We ran DFT-r2SCAN on RuCo<sub>4</sub>NiGa<sub>2</sub> [R-3m] and found that its atomic volume is 11.8 Å3/atom.
When Ag<sub>3</sub>CuSe<sub>2</sub> [R32] is calculated with DFT-r2SCAN, the atomic volume is 21.2 Å3/atom.
We ran HSEsol on ordered GaTe<sub>0.5</sub>S<sub>0.5</sub> [P4/mmm] and found that its calculated bandgap is 0.00 eV.
When TiNb<sub>2</sub>Mo [Immm] is calculated with DFT-PBEsol, the atomic volume is 16.5 Å3/atom.
When Co<sub>4</sub>Ga<sub>3</sub>Sn [R-3m] is calculated with MACE-MPA-0 (machine-learned potential), the single-crystal elastic constant C44 is 49.33 GPa, the Poisson's ratio (Voigt–Reuss–Hill average) is 0.357, the polycrystalline longitudinal elastic wave velocity v<sub>l</sub> is 5.029 km s⁻¹, the v<sub>t</sub> (polycrystal) is 2.372 km s⁻¹ and the Debye temperature derived from elastic moduli is 340.0 K.
We ran PET-MAD-S 1.6 (machine-learned potential) on ordered Hg<sub>0.375</sub>Mg<sub>0.625</sub>S<sub>0.875</sub>Se<sub>0.125</sub> [P3m1] and found that its modulus of rigidity (Hill average) is 17.24 GPa, its polycrystalline Young's modulus (Hill) is 46.83 GPa, its single-crystal elastic constant C11 is 78.46 GPa, its single-crystal elastic constant C12 is 47.14 GPa, its single-crystal elastic constant C13 is 37.69 GPa and its single-crystal elastic constant C33 is 93.10 GPa.
We ran PET-OMat-S (machine-learned potential) on Ga4TiO8 [C2/m] and found that its atomic volume is 11.6 Å3/atom.
We ran mBEEF on LaYIn2O6 [P4/mmm] and found that its formation energy is -2.31 eV atom⁻¹.